## Ba2Sr3Ga5Sn [P-6m2]
DFT (PBEsol) results
remark: doubtful
DOS near EF (about ±0.4 eV): 0.353 states/eV per atom